Calculated properties

According to MACE-MPA-0 (machine-learned potential), cubic ScCa2TaO6 [Fm-3m] has a volume per atom of 13 Å³/atom.

According to RPA@r²SCAN, SnGe5N8 [F-43m] has a formation energy per atom of 0.0 eV atom⁻¹.

At the HSE06 level, rhombohedral InScZnO4 [R3m] shows a theoretical energy band gap of 3.4 eV.

At the r²SCAN level, orthorhombic ordered LiGa1.5Al0.5In [Immm] (at the lattice parameters of Zn2Ga3AlIn2) shows an average nearest-neighbour interatomic distance of 2.950 Å and a mean distance between the lithium site and the 12 closest atoms of 2.970 Å.

According to rev-vdW-DF2, trigonal Hf2TiS4Se2 [P-3m1] has a formation energy per atom of -1.5 eV atom⁻¹.

At the r²SCAN level, rhombohedral CoNi [R-3m] (at p = 9 GPa) shows a magnetic moment per atom of 1.2 μB/atom. Experimentally, Co0.5Ni0.5 (alloy, Fm-3m) at ambient pressure has a saturation moment per atom of 1.14 μB.

According to BEEF-vdW, cubic Ti2CoMg [F-43m] (remark: doubtful) has a Debye temperature (elastic) of 269.8 K.

At the vdW-DF2 level, trigonal NaTlHg2Sb2 [P-3m1] shows a volume per atom of 35 Å³/atom.

At the PBEsol level, rhombohedral CuAlF6 [R-3] shows a volume per atom of 11 Å³/atom.

According to AM05, orthorhombic PbCu3InS4 [Ama2] (remark: doubtful: it includes the strain energy of another functional's geometry) has a formation energy per atom of -0.3 eV atom⁻¹.

At the HSE06 level, orthorhombic Ni5In2 [Cccm] (+3% biaxial strain parallel to (001)) shows a density of states within about 0.4 eV of the Fermi energy of 0.506 states/eV per atom, a strain energy of 18.08 meV per atom and a mean in-plane normal stress in the tension-positive convention of 6.879 GPa.

According to vdW-DF-C09, orthorhombic MgTiHgGa [Pmmm] has an incompressibility of 98 GPa.

At the HSE06 level, AlSiO3 [P-31m] (+1% uniaxial strain along [1-100]) (remark: doubtful) shows an electron band mass of 1.10 m₀.

According to PBEsol, tetragonal IrWO4 [I41md] (uniaxial [100] strain of -1.6%) has a volume per atom of 11 Å³/atom.

At the SOGGA11 level, tetragonal TaRu4 [I4/m] shows a volume per atom of 15 Å³/atom.

At the PBEsol level, NbPt3 [P21/m] (-1.2% biaxial strain in the (010) plane) shows a theoretical energy band gap of 0.0 eV.

According to PBEsol, tetragonal Ga2AlAs3 [I-4m2] (-2.4% biaxial strain parallel to (001)) (remark: without LO-TO splitting) has a maximum zone-center phonon frequency (no LO-TO splitting) of 389 cm-1.

According to PBEsol, rhombohedral ordered CdS0.2Se0.2Te0.6 [R3m] (+3% biaxial strain parallel to (0001)) has a theoretical energy band gap of 0.3 eV.

At the LDA level, CeFeGe2 [Cmcm] shows a volume per atom of 17 Å³/atom.

At the PET-OMat-S (machine-learned potential) level, Ru9Co [P-6m2] shows a second-order elastic constant C44 of 146.9 GPa, a VRH Poisson's ratio of 0.249, an isotropic aggregate V_P of 6.477 km s⁻¹, a transverse wave speed c_T in a polycrystalline solid of 3.745 km s⁻¹ and a Debye temperature (elastic) of 519.6 K.

According to LDA, trigonal ScCuP2Se6 [P-31c] (remark: doubtful: it includes the strain energy of another functional's geometry) has a formation energy per atom of -0.5 eV atom⁻¹.

At the HSE06 level, chalcopyrite zinc germanium arsenide (+3% biaxial strain parallel to (100)) shows a theoretical minimum vertical band gap of 0.628 eV, a strain energy of 13.44 meV per atom and a mean in-plane normal stress in the tension-positive convention of 3.111 GPa. As measured, unstrained ZnGeAs2 (chalcopyrite, I-42d) has a band gap of 1.15 eV (300 K).

According to PBEsol, monoclinic ordered YGa0.5Al0.5N2 [C2/m] (uniaxial [010] strain of -0.5%) (remark: doubtful) has an electron band mass of 0.36 m₀.

According to PET-OMAD-S (machine-learned potential), orthorhombic Sr2Cu2CdGe3 [Amm2] has an incompressibility of 58 GPa.